First-principles data

When an In atom (bonded to 4 O; to 5 O without the defect; 2.29 Å from the defect) at an O vacancy (charge +2; the missing O was bonded to 2 In and 1 Zn; nearest metals In at 1.9 Å, In at 2.3 Å, Zn at 2.4 Å, Ga at 3.4 Å and Ga at 3.5 Å) in amorphous InGaZnO4 is calculated with HSE06 on r2SCAN geometries (remark: such values missed their lab check, which had only other elements; a learned potential made the glass; includes a lasting rearrangement of the glass), the C_Q(¹¹⁵In) is 216 MHz.